DFT results

- ordered MnNi2In0.5Ga0.5 (#166): PBEsol cell volume per atom 12.4 A^3/atom
- ordered Sc0.5Al0.5N (#156): SevenNet-l3i5 (machine-learned potential) elastic modulus C44 55.47 GPa, isotropic Poisson ratio (VRH) 0.325, longitudinal wave velocity of the polycrystalline aggregate 8.438 km/s, transverse sound velocity v_t of the polycrystalline aggregate 4.296 km/s, Debye characteristic temperature from elastic data 616.3 K
- TiVO4 (I-4m2), -1% biaxial strain in the (110) plane: PBEsol+U magnetization M 0.17 μB per atom
- O9 S1 W2 (#65), at 6 GPa: revTPSS near-Fermi-level density of states (DOS, window half-width ≈ 0.4 eV) 0.117 states/eV per atom
- C2 Ca1 Ga2 (#10): WC near-Fermi-level density of states (DOS, window half-width ≈ 0.2 eV) 0.321 states/eV per atom
- Ag3 Ni3 Sn2 (#6): PBE formation enthalpy 0.02 eV atom⁻¹
- Se1 Tl1 (#140): TPSS (remark: doubtful: it includes the strain energy of another functional's geometry) formation enthalpy -0.27 eV atom⁻¹; vs measured: Se1 Tl1 (tetragonal, I4/mcm): formation enthalpy -61.1 kJ/mol, or -0.317 eV/atom (298 K)
- 2H-CuAlO2 (P63/mmc), -1.2% biaxial strain in the (0001) plane: rigid-ion Morse (force field) min. optical phonon freq. at Γ (imag. as negative) -86.42 cm-1
- Be5 Cd3 Hg3 S12 Zn1 (#157), (0001)-plane biaxial strain: -3%: GLLB-SC electron effective mass 0.22 m_0
- Nb1 S2 Se2 W1, freestanding sheet, in-plane ε_xx = ε_yy = +1.5%: PBE computed VBM–CBM gap 0.00 eV
- Hf2 N6 Ti1 Zr3 (#8), (001)-plane biaxial strain: +1.5%: PBEsol length of lattice vector a 10.69 Å, unit-cell edge length b 3.215 Å, lattice constant c 8.964 Å, volumetric mass density 9.162 g/cm3, nearest-neighbor distance averaged over all atoms 2.216 Å, distance from nitrogen to the closest atom in its first coordination shell 2.184 Å
- Bi1 Nb1 O8 Si2 (#119): PBEsol reciprocal of the direction-averaged inverse hole effective mass 0.544 m_0
- Zn5S3Se2 (R3m), at 2 GPa: PBEsol reciprocal of the direction-averaged inverse hole effective mass 0.333 m_0
- Mg1 Mn2 S4 (#227): LDA near-Fermi-level density of states (DOS, window half-width ≈ 0.4 eV) 0.663 states/eV per atom, DOS spin polarization near E_F -86.66 %, largest on-site spin moment 1.947 μ_B
- Ba1 Br3 Cs1 (#62): PET-OMat-S (machine-learned potential) bulk modulus K 13 GPa
- Br1 O3 Rb1 (#160): PBE reciprocal of the direction-averaged inverse hole effective mass 2.567 m_0